DFT results

- cubic CoF2 in Pa-3, temperature: 300: Boltzmann equation in the hybrid HSE06 (remark: without scattering by spins) average lattice thermal conductivity at 300 K from the Boltzmann transport equation (HSE06) 5.24 W/mK, lowest directional lattice thermal conductivity at 300 K from the Boltzmann transport equation with HSE06 5.24 W/mK, ratio of maximum to minimum directional lattice thermal conductivity at 300 K from the Boltzmann transport equation with HSE06 1.00